Simulation summary

Ba1 Ga2 Sn6 (space group P4/mmm) by DFT (r2SCAN) → average Bader volume of Ba 28.6 Å^3, average Bader volume of Ga 23.9 Å^3, average Bader volume of Sn 28.1 Å^3
B1 La2 Pd4 Rh2 (space group P4/mmm) by DFT (r2SCAN) → average Bader volume of La 18.3 Å^3, average Bader volume of Rh 17.6 Å^3, average Bader volume of Pd 18.3 Å^3, average Bader volume of B 7.2 Å^3